## cubic Y2O3 in Ia-3, Ca on Y's site next to N on O's site, in its lowest form at each charge
r2SCAN results
remark: its two charges lie on unlike sites or axes; not checked against measurements
(-/+) transition level above the valence band: 1.30 eV
d(E_T − E_V)/dp, +1/-1 level: 6 meV/GPa
pressure coefficient of the (+1/-1) transition level relative to the conduction band, as depth below the CBM: 21 meV/GPa

## low quartz (silica), sulfur–sodium complex (S_O–Na_i), charge 0, spin 1/2, about C1 symmetry, nucleus: Si with 4 O at 1.59 to 1.62 Å, 3.14 Å from the atom with the most spin
HSE06 results
remark: the isotropic part lacks core polarization
²⁹Si principal hyperfine coupling constant (smallest in magnitude): -42.4 MHz
²⁹Si A-tensor principal component of second-largest magnitude: -42.6 MHz
²⁹Si principal hyperfine coupling constant of largest magnitude: -50.8 MHz

## Co in P63/mmc, randomly placed interstitial N atoms, 12.0 per 100 lattice sites, begun with parallel moments, atoms at rest, averaged over directions, two spin channels in parallel
PBEsol + Kubo-Greenwood results
remark: not checked against measurements; spin mixing could raise it; functionals differ widely on it
residual resistivity ρ_0: 76.4 micro-ohm cm
specific residual resistivity of the defects ρ_0/c: 6.4 μΩ cm per % of sites

## perovskite BaTiO3 with 1 Zn and 2 Ta both substituting for Ti per 8 formula units, lowest-energy configuration found, zero stress, space group Cm, pseudocubic axes with a ≤ b ≤ c
PBEsol results
remark: the same calculation in r2SCAN+rVV10 missed its lab check; the cell is polar, so this may be a frozen ferroelectric's response
frequency of the a-polarised soft phonon: 107 cm⁻¹
wavenumber of the soft transverse optical phonon polarised along b: 85 cm⁻¹
soft TO mode frequency for E ∥ c: 85 cm⁻¹
soft-mode share of the a-axis lattice permittivity: 0.22
relative contribution of the soft mode to the lattice dielectric constant along b: 0.14
soft-mode fraction of the ionic dielectric constant along c: 0.14

## inward diffusion of N at the Cu(100) surface, the most weakly bound atom of an adsorbed layer of 5.1 N atoms/nm² (3 per cell), with the others left on the surface, from its most stable site on the surface to that up to 2.15 Å deep
BEEF-vdW + harmonic transition-state theory on rescaled rev-vdW-DF2 geometries and vibrations results
remark: not checked against measurements; metastable, as a structure with two adatoms bonded lies lower
decimal logarithm of the rate constant k in reciprocal seconds at 200 °C: -1.0
decimal logarithm of the rate constant k in reciprocal seconds at 300 °C: 1.5
decimal logarithm of the rate constant k in reciprocal seconds at 400 °C: 3.2

## Al(CH3) at Al-terminated ZrAl3(110) (D0₂₃ phase)
rev-vdW-DF2 results
remark: this method missed its lab check
formation energy relative to Al(s), CH4(g) and H2(g): 0.15 eV

## gas-phase dissociative ionization e⁻ + Ga(OH)(Me-amd)2 → Ga(Me-amd)2 + OH⁺ + 2 e⁻, Me-amd: N,N'-dimethylacetamidinato
ωB97M-V//ωB97X-D3(BJ) results
remark: not checked against measurements
thermodynamic threshold energy at 0 K: 17.58 eV

## first transition state in the aqueous cleavage of the Si-C bond of Si(OH)2F-CH3 (a cluster model of a low-k organosilicate) by water (helped by ethylenediamine), 3 further explicit waters, etchant at 1 mol/L, associative path; at this point: Si-O forms and 2 H transfers
ωB97M-V/SMD//B3LYP-D4 results
Si-C Wiberg bond order (bond to the leaving group): 0.80
IAO charge on the central Si atom: 1.84 e
leaving C atom charge (IAO): -0.93 e
WBI of the forming Si–O bond: 0.21

## the gas-phase ligand exchange Ru(MeCp)2 + AlCl3 → Ru(MeCp)Cl + Al(MeCp)Cl2
r2SCAN-D4//ωB97X-D3(BJ) results
remark: not checked against measurements
ΔH_TS (298 K, singlet, step 1 of 2, vs. separated reactants): 36.8 kJ/mol

## YAG (Y3Al5O12) in Ia-3d, Re on Al's site, on the 16a site with 6 O neighbours at a mean 1.92 Å
DD-RSH-CAM results
r_min(Re–O), charge state q = +1: 2.00 Å
Δr(Re) from the lattice site, q = +1: 0.00 Å
r_min(Re–O), charge state q = 0: 2.03 Å
Δr(Re) from the lattice site, q = 0: 0.00 Å
r_min(Re–O), charge state q = -2: 2.12 Å
Δr(Re) from the lattice site, q = -2: 0.35 Å

## amorphous Ga2O3 (a-Ga2O3), O atom (bonded to 3 Ga; 2.33 Å from the defect) at an O vacancy holding two H (charge 0; as two H on metals; the missing O was bonded to 3 Ga; nearest metals Ga at 1.9 Å, Ga at 2.2 Å, Ga at 2.6 Å, Ga at 2.7 Å and Ga at 2.9 Å)
HSE06 on r2SCAN geometries results
remark: such values missed their lab check; a learned potential made the glass
¹⁷O quadrupolar coupling constant C_Q: 5.22 MHz

## clean wurtzite ZnO(10-10), Cl atom (bonded to Mo, and to Zn of the surface) of intact adsorbed MoO2Cl2, coverage = 0.75/nm2
HSE06 ΔSCF on r2SCAN+rVV10 geometries results
remark: not checked against measurements; partly dissociated, with a bond stretched by over 18%; at best metastable, as a reacted form is lower
Cl 2p3/2 binding energy minus that of Cl bonded to Mo in gaseous MoO2Cl2: -2.50 eV

## BN in F-43m, Ni on B's site, charge 0, spin 3/2, about Td symmetry, nucleus: B with 4 N at 1.53 to 1.58 Å, 2.6 Å from the atom with the most spin, mean of 12 alike
DD-PBE0 on HSE06 geometries results
remark: the sign means little, as η is near 1
e²qQ/h for ¹¹B: 0.22 MHz

## uncoated MgO(100) substrate, ordered monolayer of the amine C12H27N (R-NH2 → RNH2*, R = dodecyl), packing density 4.55 molecules/nm², 2 per supercell
r2SCAN+rVV10 on rev-vdW-DF2 geometries results
remark: not checked against measurements
per-molecule reaction energy ΔE_r (from the uncoated surface and gaseous reactant, ΔE_r < 0 favorable): -1.67 eV

## substitutionally In-doped MgZnO2 (Pmc21, 6.25% of Zn sites, 1.3×10²¹ cm⁻³), neutral dopants arranged periodically in an ordered alloy, fixed undoped r2SCAN cell, without spin-orbit interaction
TASK on r2SCAN geometries results
remark: not checked against measurements
VBM energy of the doped crystal relative to the pristine VBM, after alignment at the host cores: -0.042 eV
spectral weight retained by the valence band edge: 95 %
VBM weight on In: 0.1 %
shift of the conduction band minimum on doping, referenced to the host atomic cores: -0.339 eV
retained spectral weight at the conduction band minimum (CBM): 94 %
proportion of the CBM wavefunction residing on In: 13 %

## bare m-HfO2(-111) surface, O atom (bonded to Mo) of intact adsorbed MoOCl4, coverage = 0.76/nm2
r2SCAN ΔSCF on r2SCAN+rVV10 geometries results
remark: its lab check passed, but had no case like this; less sure, as electrons probably drifted into a level that the hole pulls down
O 1s binding energy (referenced to the vacuum level of the adsorbate-free surface, calibrated to one measured line): 536.79 eV
O 1s relative binding energy (substrate line set to zero): 1.30 eV
final-state component of the O 1s CLS (referenced to the substrate line): -0.53 eV